wurtzite beryllium oxide, W_{Be} | DD-RSH-CAM (remark: spin-orbit coupling matters here, and is left out; less sure for a partly filled d or f shell; the host's gap may be too wide) | transition level above valence band (+1/0): 7.15 eV | transition level below conduction band (+1/0): 4.51 eV | transition level above valence band (0/-1): 8.61 eV | transition level below conduction band (0/-1): 3.06 eV | transition level above valence band (-1/-2): 9.35 eV | transition level below conduction band (-1/-2): 2.31 eV
SiH3 on silicon-terminated tetragonal WSi2(112) with a pre-existing N(CH3)2 coverage of 4.0 per nm², 1.24 nm² cell | RPBE//rev-vdW-DF2 (remark: the same calculation in rev-vdW-DF2 missed its lab check on clean surfaces) | formation energy (against SiH4(g) and H2(g)): 0.38 eV
a-InGaZnO (In:Ga:Zn = 3:1:1) with one O atom replaced by F, at an O site originally bonded to In at 2.06 Å, In at 2.06 Å, In at 2.17 Å, Fermi level at the conduction band minimum, against ½F2 and ½O2 | HISS (remark: a learned potential made the glass; not checked against measurements; one site in one model; it settled at another place or with other bonds; includes a lasting rearrangement of the glass) | formation energy (charge +1): -1.63 eV
BAs (F-43m), in shear on (110) along [1-10], other stresses relaxed | HSE06 on r2SCAN geometries (remark: on a coarse k-mesh that may miss the band edges) | band gap (at r2SCAN's highest stress): 0.00 eV